Computed values

Pd$_{2}$Sn(010) slab (space group #62), 4.3 Å film; DFT (r2SCAN); calculated band gap 0.0 eV [expt.: bulk Pd2Sn (C37, Pnma): band gap 0 eV (a metal, no gap)]